SnNb3S6 (#182)
functional: DFT (r2SCAN)
Nb–S nearest-neighbor distance: 2.48 Å
Sn–S nearest-neighbor distance: 2.84 Å

ZnMoTeO6 (#18)
functional: r2SCAN+rVV10 and r2SCAN
vibrational frequency with the highest IR intensity: 660 cm^-1
IIR of the strongest band: 1588 km/mol
total IR intensity: 8645 km/mol
highest LO frequency of the IR-active modes: 982 cm^-1

CrAs (#194)
functional: DFT-PBEsol
plasma frequency per spin channel: 1.8 eV
DOS at EF per spin channel: 0.19 per eV per atom
λep in each spin channel: 0.29
spin-resolved λtr (either spin channel): 0.35

MoOF (#156)
functional: r2SCAN+U+rVV10 and HSE06
remark: signs depend on the cell's orientation
piezoelectric strain constant d15: 7.8 pC/N
piezoelectric strain constant d22: -1.1 pC/N
piezoelectric strain constant d31: -0.1 pC/N
piezoelectric strain constant d33: 6.0 pC/N